CoFePt (space group I4mm) / PBE (remark: doubtful) / c-axis length 10.14 Å
platinum ditelluride (PtTe2) (space group P-3m1), -0.5% equibiaxial strain in (10-10) / PBE / c-axis length 5.356 Å / density ρ 9.674 g/cm3 / average nearest-neighbor distance 2.721 Å / smallest first-neighbour distance of platinum 2.721 Å / longest Pt bond length in the first coordination shell 2.726 Å / strain perpendicular to the (10-10) plane 0.291 % [measured: unstrained PtTe2 (CdI2 type (C6), P-3m1): a = 4.01, c = 5.2 Å; unstrained PtTe2 (CdI2 type, P-3m1): density 9.8 g/cm³ (single crystal, slightly Pt-deficient, trace S, hydrostatic weighing)]
ordered Cd0.5Zn0.5O (space group P3m1), -0.75% equibiaxial strain in (10-10) / PBEsol / c-axis length 5.595 Å / density ρ 6.279 g/cm3 / average nearest-neighbor distance 2.013 Å / smallest first-neighbour distance of oxygen 1.936 Å / longest O bond length in the first coordination shell 2.193 Å / strain perpendicular to the (10-10) plane 1.022 %
Zn2AuNi2Ti (space group P4mm), -1.6% equibiaxial strain in (100) / PBE / c-axis length 9.378 Å / density ρ 9.867 g/cm3 / average nearest-neighbor distance 2.567 Å / smallest first-neighbour distance of titanium 2.570 Å / longest Ti bond length in the first coordination shell 3.041 Å / strain perpendicular to the (100) plane 2.876 %
PZT 50/50 (Pb2ZrTiO6) (space group P4mm) / PBE (remark: doubtful) / c-axis length 8.913 Å
Mo2NbVO10 (space group P4mm) / PBE (remark: doubtful) / c-axis length 4.448 Å
Sc2InN3 (space group P-3m1), -2% biaxial strain in the (10-10) plane / r2SCAN / c-axis length 15.33 Å / density ρ 5.964 g/cm3 / average nearest-neighbor distance 2.228 Å / smallest first-neighbour distance of nitrogen 2.212 Å / longest N bond length in the first coordination shell 2.324 Å / strain perpendicular to the (10-10) plane 1.092 %
ordered Ge1.5Si1.5N4 (space group R3), -1% equibiaxial strain in (10-10) / PBEsol / c-axis length 5.698 Å / density ρ 4.773 g/cm3 / average nearest-neighbor distance 1.759 Å / smallest first-neighbour distance of nitrogen 1.727 Å / longest N bond length in the first coordination shell 1.850 Å / strain perpendicular to the (10-10) plane 0.716 %